Formula & Symmetry & Case & Functional & Remark & Result \\
\hline
isolated neutral Al–P atom pair & - & unrestricted formalism, lowest electronic state obtained & scalar-relativistic r2SCAN & spin-contaminated, so the true ground state's may differ & Nα − Nβ at R = 0.125 Å 0.00; Nα − Nβ at R = 0.3 Å 2; Nα − Nβ at R = 0.5 Å 0.00 \\
(110) facet of IrAl, Al/Ir-terminated, with adsorbed CHC & - & periodic surface cell of 1.02 square nanometres & RPBE//rev-vdW-DF2 & not checked against measurements & average formation energy per adsorbate at a coverage of 6.8 nm⁻², relative to gas-phase CH4 and H2 4.04 eV; average formation energy per adsorbate at a coverage of 7.8 nm⁻², relative to gas-phase CH4 and H2 4.15 eV; average formation energy per adsorbate at a coverage of 8.8 nm⁻², relative to gas-phase CH4 and H2 4.33 eV; average formation energy per adsorbate at a coverage of 9.8 nm⁻², relative to gas-phase CH4 and H2 4.50 eV \\
H loss from hfac* to give CF3C(O)CC(CF3)O* and H* on the (111) surface of iridium & - & hfac: hexafluoroacetylacetonate & harmonic transition-state theory on optB88-vdW//rev-vdW-DF2 & the same calculation in rev-vdW-DF2 missed its lab check on barriers & log10 of the forward rate constant in s⁻¹ at 200 °C 6.5; log10 of the forward rate constant in s⁻¹ at 300 °C 7.8; log10 of the forward rate constant in s⁻¹ at 400 °C 8.6; log10(k_rev/s⁻¹) at 300 °C, per site at unit coverages 5.4 \\
non-crystalline InGaZnO4 & - & Zn atom (with a share of the trapped electrons; neighbours O at 1.94, 2.00 and 2.36 Å; nearest metal Ga at 2.42 Å; 1.54 Å from the defect) at an O vacancy (charge 0; the missing O was bonded to 1 Ga and 3 Zn; nearest metals Ga at 1.5 Å, Zn at 1.5 Å, Zn at 2.6 Å, Zn at 2.7 Å and Ga at 3.6 Å) & r2SCAN & a learned potential made the glass & defect-induced increase in the s-electron population of the atom's sphere 0.08 \\
amorphous mixed oxide of indium, gallium and zinc in the atomic proportions 2:1:2 & - & O atom (bonded to 1 In and 3 Zn; 3.96 Å from the defect) at interstitial H (charge +1; as a hydroxyl; nearest metals Zn at 2.4 Å, In at 2.5 Å, Ga at 2.5 Å, Ga at 2.5 Å and Zn at 2.6 Å) & r2SCAN & not checked against measurements; a learned potential made the glass; without the cell's charged background, about 0.2 eV higher per unit of positive charge; with the core hole its sign may differ & initial-state contribution to the O 1s binding energy shift from the average over O atoms in the defect-free film -0.16 eV; initial-state oxygen 1s core-electron binding energy minus that of the same atom without the defect 0.13 eV \\
bilayer of α-In2Se3-type In2S3 (fourfold side down) on α-In2Se3-type In2S3 (fourfold side up) midway between AcBbA BcCaB and AcBbA CaAbC stacking & - & stacking written from the bottom layer up, anion sites capitalized & HSE06-D3(BJ) on r2SCAN+rVV10 geometries & not checked against measurements; a layer's own planes slip at some shifts, so it may keep its form only by symmetry; sensitive to the layer spacing, which this method didn't relax & E_rel w.r.t. AcBbA BcCaB stacking 27.97 meV per unit cell \\
freestanding (001)-oriented HfO2 thin film 6 cation layers thick, cut from the ferroelectric orthorhombic Pca2_1 phase & - & polar direction c, strained +3% along both in-plane directions, compensating ions added per 28 Å² cell: 1 OH⁻ on the positive side, 1 H⁺ on the negative side & r2SCAN+rVV10 & not checked against measurements; sensitive to the arrangement of H & ΔE_vac (P+ surface minus P− surface) 0.53 eV \\
wurtzite ZnO with Li on 8.33% of the cation sites and In on 8.33% of the cation sites & - & stress-free, one quasi-random Zn40Li4In4O48 cell & HSE06 & not checked against measurements & static dielectric tensor component ε11 = ε22 at constant strain (3 ∥ c) 8.49; c-axis static dielectric constant, strain-clamped 10.21 \\
individual Zr atom on free-standing graphene with a pore-6 defect (six atoms of one ring removed) and 6 N substitutionals on the rim sites & - & adatom at its binding site & r2SCAN+rVV10 & - & q_Bader(Zr) 1.77 e; Hirshfeld spin population of Zr, N↑ − N↓ 1.37 μ_B; total spin magnetic moment 2 μ_B; d_min(Zr–N) 2.21 Å \\
SiClF3 adsorbed on Si-terminated CoSi2(111) & - & - & detailed balance with unit sticking on rev-vdW-DF2 & this method missed its lab check on binding energies & desorption rate constant at 200 °C, log10(k/s⁻¹) 13.5; desorption rate constant at 300 °C, log10(k/s⁻¹) 13.8; desorption rate constant at 400 °C, log10(k/s⁻¹) 13.9 \\
isolated neutral Nb–Xe atom pair & - & unrestricted formalism, lowest electronic state obtained & scalar-relativistic r2SCAN & - & Nα − Nβ at R = 0.8 Å 1; Nα − Nβ at R = 0.9 Å 3; Nα − Nβ at R = 1 Å 3; Nα − Nβ at R = 1.1 Å 3; Nα − Nβ at R = 1.2 Å 1; Nα − Nβ at R = 1.3 Å 3 \\
PF3/NiSi(111) with mixed Ni/Si termination & - & - & rev-vdW-DF2 & - & ΔZPE of adsorption 0.05 eV; net QTAIM charge on the adsorbate -0.03 e; adsorption-induced work function change at a coverage of one adsorbate per 1.16 nm² 0.03 eV; highest harmonic wavenumber of the adsorbate 824 cm-1 \\
(0001) surface of β-Si3N4 covered by 6.0 NH2 and 6.0 NH per nm² & - & reaction N-H* + HfI4 → N-HfI3* + HI (first ligand exchange), 1.50 nm² simulation cell & RPBE//r2SCAN+rVV10 & r2SCAN+rVV10 missed its lab check on barriers; a lower path may exist & transition-state energy relative to the separated reactants 1.04 eV; reverse activation energy from an intermediate 0.46 eV \\
H in place of one Si atom 4.4 Å below the Co/Si-terminated CoSi(100) surface & - & H sits at the side of the vacancy, whose formation is included & BEEF-vdW on rescaled rev-vdW-DF2 geometries & the same calculation in rev-vdW-DF2 missed its lab check on pure metals; the clean slab may be magnetic & substitution energy (H taken from gaseous ½ H2, Si returned to solid Si) 2.29 eV \\
SiF4/MoSi2(112) adsorption system (tetragonal phase, Si-terminated, 7.3 Si/nm² preadsorbed) & - & periodic surface cell of 1.24 square nanometres & rev-vdW-DF2 & this method missed its lab check on clean surfaces; the search may have missed a lower arrangement of the layer & E_ads (negative if bound) -0.26 eV; change in adsorption energy relative to the clean surface (positive = weaker binding) -0.04 eV \\
alpha-quartz SiO2 & P3221 & C on Si's site next to interstitial O, charge -1, spin 1/2, about C1 symmetry, nucleus: O with 2 Si at 1.58 to 1.71 Å, 2.34 Å from the atom with the most spin & HSE06 & this charge is never the stable one & a_iso(¹⁷O) -16.5 MHz; ¹⁷O anisotropic hfi parameter (A∥ − a)/2 -7.00 MHz; ¹⁷O quadrupolar coupling constant CQ -5.41 MHz; η_EFG 0.08; site spin magnetisation (Voronoi-cell integration) 0.036 electrons; site-projected net spin of s character (PAW sphere) 0.002 electrons \\